DFT results

| Compound | Space group | Method | Remark | Result |
|---|---|---|---|---|
| ScTeH | P-6m2 | mTASK | - | reciprocal of the direction-averaged inverse hole effective mass 0.196 m₀ |
| AgBSe2 | C2/c | r²SCAN+rVV10 | doubtful: it relaxed to a cell whose proportions differ from the given one's by over 8% | reciprocal of the direction-averaged inverse hole effective mass 0.604 m₀ |
| S4 Si1 Te1 | P2/m | rev-vdW-DF2 | - | reciprocal of the direction-averaged inverse hole effective mass 0.324 m₀; Voigt–Reuss–Hill shear modulus 20.93 GPa; Young's modulus (Voigt–Reuss–Hill average) 52.38 GPa; Poisson's ratio (Voigt–Reuss–Hill average) 0.251 |
| B3 N2 P1 | Imm2 | BLYP | doubtful | reciprocal of the direction-averaged inverse hole effective mass 0.431 m₀ |
| CdZnHg2Se3Te | Cm | DFT-HSE06 | - | reciprocal of the direction-averaged inverse hole effective mass 0.140 m₀; formation energy referenced to the Cm phases of CdZn₃Se₃Te and CdHg₃Se₃Te 7.106 meV atom⁻¹ |
| Be1 Cd1 Ge1 O2 S2 | C2 | DFT-PBEsol | - | reciprocal of the direction-averaged inverse hole effective mass 0.686 m₀; Voigt–Reuss–Hill shear modulus 34.38 GPa; Young's modulus (Voigt–Reuss–Hill average) 88.30 GPa; ω_max(Γ) of the simulation cell 793.8 cm⁻¹; formation energy referenced to the I-4 phases of BeCdGeO₄ and BeCdGeS₄ 38.24 meV atom⁻¹; Poisson's ratio (Voigt–Reuss–Hill average) 0.284 |
| ordered Mg₀.₆₂₅Cd₀.₁₂₅Zn₀.₂₅O | P4/mmm | DFT-r2SCAN | - | reciprocal of the direction-averaged inverse hole effective mass 0.634 m₀ |
| Al3AsSb2 | I-4m2 | DFT-PBEsol | - | reciprocal of the direction-averaged inverse hole effective mass 0.184 m₀; Voigt–Reuss–Hill shear modulus 31.80 GPa; Young's modulus (Voigt–Reuss–Hill average) 80.85 GPa; second-order elastic constant C11 107.7 GPa; second-order elastic constant C12 25.30 GPa |
| At2 Zn1 | P-3m1 | rVV10 | - | reciprocal of the direction-averaged inverse hole effective mass 0.469 m₀; Voigt–Reuss–Hill shear modulus 6.95 GPa; Young's modulus (Voigt–Reuss–Hill average) 18.90 GPa; second-order elastic constant C11 44.28 GPa; second-order elastic constant C12 23.75 GPa |
| ordered Cs₀.₅Rb₀.₅LiS | P4mm | r²SCAN+D3(BJ)-ATM | - | reciprocal of the direction-averaged inverse hole effective mass 1.164 m₀ |
| Al2 N4 Sn1 Zn1 | I-4 | DFT-r2SCAN | - | reciprocal of the direction-averaged inverse hole effective mass 0.605 m₀ |
| Al1 As2 B3 P2 | Cmm2 | DFT-PBEsol | - | reciprocal of the direction-averaged inverse hole effective mass 0.352 m₀; Voigt–Reuss–Hill shear modulus 91.50 GPa; Young's modulus (Voigt–Reuss–Hill average) 220.4 GPa; Poisson's ratio (Voigt–Reuss–Hill average) 0.204; calculated Vickers hardness (empirical relation) 13.82 GPa |